DFT results

Calculations on Ba2ScTaO6 in P4/mmm with DFT-LDA yield an E_f of -3.52 eV/atom.

With DFT (PBE), we obtain for Al4GeSiS10 in Pmn21 an E_f of -0.73 eV/atom.

With DFT (PBE), we obtain for Cr11Mn4Ge5 in R-3m an E_f of 0.09 eV/atom.

With DFT (PBEsol), we obtain for KScRu2O6 in P4/mmm an E_f of -1.58 eV/atom.

Calculations on HfZr3S8 in R-3m with DFT-LDA (remark: doubtful: it includes the strain energy of another functional's geometry) yield an E_f of -1.55 eV/atom.

With MACE-MPA-0 (machine-learned potential), we obtain for Li2AgP in P63/mmc an E_f of -0.50 eV/atom.

With SevenNet-l3i5 (machine-learned potential), we obtain for BaSrHf2O6 in Fm-3m an E_f of -3.37 eV/atom.

With MACE-MPA-0 (machine-learned potential), we obtain for WSn3Se3Te5 in P3m1 (remark: doubtful: it includes the strain energy of another functional's geometry) an E_f of -0.02 eV/atom.

With PET-OMAD-S+D3(BJ) (machine-learned potential), we obtain for ScInN2 in R-3m an E_f of -1.07 eV/atom.

With DFT (PBEsol), we obtain for Sr2ZrTiO6 in P4/mmm an E_f of -3.27 eV/atom.

Calculations on GeSi2N4 in Pm with MACE-MPA-0 (machine-learned potential) yield an E_f of -0.79 eV/atom.

Calculations on Zn2InAl3O8 in Cm with DFT (PBE) yield an E_f of -2.23 eV/atom.

Calculations on Li4Au2AlPb in R3m with PET-OMAD-S (machine-learned potential) yield an E_f of -0.45 eV/atom.

With DFT (PBEsol), we obtain for Ni3Pb2S2 in R-3m an E_f of -0.38 eV/atom.

Calculations on In3Na5O4 in Cmmm with DFT (PBE) yield an E_f of -0.93 eV/atom.

With DFT (PBE), we obtain for BaCaTi2O6 in P4mm an E_f of -3.10 eV/atom.